Computed values

Crystal; Symmetry; Case; Functional; Remark; Result
bare Cu(111); -; "surface Cu atom (bonded to 9 Cu, and to Cl of the adsorbate; level with the adsorbate-free surface's top heavy atom; one of 4 alike) beside intact adsorbed MoCl5, coverage 1.14 per nm²"; r2SCAN on r2SCAN+rVV10 geometries; may include a change of magnetic state; Bader charge of Cu (with the core hole, counting its charge) 0.64 e
TiAlN2; I41/amd; Cu on Ti's site, an ordered alloy; r²SCAN; -; "Bader charge of Cu 0.73 e; magnetic moment of Cu 0.0 μB; relaxation volume 0.9 Å³; shortest Cu-N distance 2.12 Å"
NbB2 (niobium diboride); P6/mmm, no. 191; Cu_{i} diffusion; r²SCAN; -; "Bader charge of Cu (at the transition state) -0.22 e; magnetic moment of Cu (at the transition state) 0.0 μB; relaxation volume (at the transition state) 18.3 Å³; shortest Cu-B distance (at the transition state) 1.89 Å; shortest Cu-Nb distance (at the transition state) 2.16 Å"
Cu adatom on free-standing 1L 1H-WS2 with a WS6 nanopore (one W and all six S bonded to it absent); -; relaxed adsorption geometry; r2SCAN+rVV10; -; "Bader charge of Cu -0.11 e; Hirshfeld moment of Cu 0.05 μB; net spin moment 1 μB; shortest Cu-W distance 2.96 Å"
copper interstitial in amorphous HfO2; -; net charge 0, mean of per-cell minimum-energy sites; r²SCAN; "a learned potential made the glass; charge or spin leaves the guest in some cells"; "Bader charge of Cu 0.50 e; net spin moment 1 μB"
copper interstitial in amorphous TiB2; -; geometry-optimized from the largest cavities, site average; r²SCAN; a learned potential made the glass; "Bader charge of Cu (at the easiest hop's saddle) -0.10 e; Bader volume of Cu (at the easiest hop's saddle) 12.5 Å³; magnetic moment of Cu (at the easiest hop's saddle) 0.0 μB; distance from Cu to its nearest atom (at the easiest hop's saddle) 2.02 Å"
Mo (molybdenum); Im-3m, no. 229; substitutional Cu dopant (Cu_{Mo}); r²SCAN; -; "Bader charge of Cu -0.36 e; magnetic moment of Cu 0.0 μB; relaxation volume -3.3 Å³; shortest Cu-Mo distance 2.74 Å"
copper in place of an ruthenium atom in amorphous Ru46W28N26; -; site-averaged; r²SCAN; a learned potential made the glass; "Bader charge of Cu 0.13 e; Bader volume of Cu 11.1 Å³; magnetic moment of Cu 0.0 μB; distance from Cu to its nearest atom 2.02 Å"
copper interstitial in amorphous Hf2Si2O5N2; -; net charge +2, mean of per-cell minimum-energy sites; r²SCAN; a learned potential made the glass; "Bader charge of Cu 1.07 e; net spin moment 1 μB"